DFT results

At the r²SCAN+rVV10 level, the etch step *AlBr2 + HBr(g) → *AlBr2-Br + H (on 1 O) (HBr splitting its H-Br bond; once the site has reacted with 2 HBr) on bare α-Al2O3(0001) (1.37 nm² cell) (remark: the reference surface relaxed to a lower form; the site starts with other ligands than the equation's) shows a bond length d_Al–Br in the product for the bond formed in the reaction of 2.60 Å.